Simulation summary

* hexagonal La2O3 (P-3m1), Co on La's site, charge +3, spin 5/2, about Cs symmetry, nucleus: La with 7 O at 2.35 to 2.69 Å, 3.97 Å from the atom with the most spin, mean of 2 alike: hybrid DFT (HSE06) (remark: a lower, rearranged state exists) net spin on the atom (in its Voronoi cell) 0.004 electrons, net p spin on the atom (in its PAW sphere) 0.002 electrons, net d spin on the atom (in its PAW sphere) 0.001 electrons, net f spin on the atom (in its PAW sphere) 0.001 electrons
* rutile SnO2 (P42/mnm), Zn on Sn's site, charge 0, spin 1, about C2v symmetry, nucleus: Sn with 6 O at 1.99 to 2.16 Å, 2.16 Å from the atom with the most spin, mean of 2 alike: hybrid DFT (HSE06) (remark: a lower, rearranged state exists) net spin on the atom (in its Voronoi cell) -0.006 electrons, net s spin on the atom (in its PAW sphere) -0.003 electrons, net p spin on the atom (in its PAW sphere) -0.007 electrons, net d spin on the atom (in its PAW sphere) -0.002 electrons, net f spin on the atom (in its PAW sphere) 0.001 electrons
* ferroelectric orthorhombic HfO2, (V_O + Ti_Hf) complex, charge -2, spin 1, on the O site with 4 Hf at a mean 2.18 Å, about C1 symmetry, nucleus: Hf with 6 O at 2.03 to 2.23 Å, 3.72 Å from the atom with the most spin: PBEsol on HSE06 geometries (remark: the electron may be partly the host's own) net spin on the atom (in its Voronoi cell) 0.031 electrons
* monoclinic ZrO2 (P21/c), Cl on O's site next to a vacancy of O, charge 0, spin 1/2, on the O site with 3 Zr at a mean 2.09 Å and the O site with 3 Zr at a mean 2.09 Å, about C1 symmetry, nucleus: Zr with 6 O at 2.03 to 2.32 Å, 4.01 Å from the atom with the most spin: DD-PBE0 on HSE06 geometries net spin on the atom (in its Voronoi cell) -0.045 electrons
* HfZrO4 (Pc, monoclinic), (Y_Zr + Sc_Hf) complex, polar orthorhombic phase, Hf and Zr in alternate (001) planes, charge -1, spin 1/2, about C1 symmetry, nucleus: Hf with 7 O at 2.04 to 2.22 Å, 2.17 Å from the atom with the most spin: hybrid DFT (HSE06) (remark: this charge is never the stable one) net spin on the atom (in its Voronoi cell) -0.016 electrons, net s spin on the atom (in its PAW sphere) -0.001 electrons, net p spin on the atom (in its PAW sphere) -0.001 electrons, net d spin on the atom (in its PAW sphere) -0.016 electrons
* c-Si, (Au_Si + Al_Si) complex, charge 0, spin 1, about C3v symmetry, nucleus: Si with 4 Si at 2.34 to 2.36 Å, 3.91 Å from the atom with the most spin, mean of 6 alike: PBEsol on HSE06 geometries (remark: the ground state is unsure) net spin on the atom (in its Voronoi cell) 0.035 electrons
* 4H-SiC (P63mc, hexagonal), Ca_Si, 4H polytype, charge +1, spin 3/2, on the quasi-cubic site of Si, about Cs symmetry, nucleus: Si with 4 C at 1.86 to 1.89 Å, 1.86 Å from the atom with the most spin, mean of 6 alike: DD-PBE0 on HSE06 geometries (remark: a state with opposed spins is lower; the ground state is unsure) net spin on the atom (in its Voronoi cell) 0.003 electrons
* rutile TiO2, Mn_Ti, charge -1, spin 2, about D2h symmetry, nucleus: Mn with 6 O at 1.94 to 2.09 Å, part of the defect and with the most spin: hybrid DFT (HSE06) net spin on the atom (in its Voronoi cell) 3.740 electrons, net s spin on the atom (in its PAW sphere) 0.022 electrons, net p spin on the atom (in its PAW sphere) 0.027 electrons, net d spin on the atom (in its PAW sphere) 3.687 electrons
* HfSiO4 (I41/amd), N on O's site next to Ti on Hf's site, charge 0, spin 1/2, about Cs symmetry, nucleus: Si with 3 O at 1.62 to 1.63 Å and 1 N at 1.73 Å, 1.73 Å from the atom with the most spin: DD-PBE0 on HSE06 geometries net spin on the atom (in its Voronoi cell) 0.015 electrons
* wurtzite AlN (P63mc, hexagonal), (Mg_Al + C_N) complex, charge +1, spin 1/2, about C1 symmetry, nucleus: C with 1 N at 1.59 Å, 3 Al at 1.93 to 2.25 Å and 1 Mg at 2.37 Å, part of the defect and with the most spin: r2SCAN on HSE06 geometries (remark: this charge is never the stable one) net spin on the atom (in its Voronoi cell) 0.660 electrons
* wurtzite GaN (P63mc), Mn on Ga's site next to Sc on Ga's site, charge -1, spin 5/2, about Cs symmetry, nucleus: Sc with 4 N at 2.02 to 2.07 Å, part of the defect, 3.2 Å from the atom with the most spin: r2SCAN on HSE06 geometries net spin on the atom (in its Voronoi cell) 0.029 electrons
* zincblende SiGe (F-43m, cubic), S_Si, an ordered alloy, charge +1, spin 1/2, about Td symmetry, nucleus: Ge with 4 Si at 2.40 Å, 7.75 Å from the atom with the most spin, mean of 12 alike: PBEsol on HSE06 geometries net spin on the atom (in its Voronoi cell) 0.004 electrons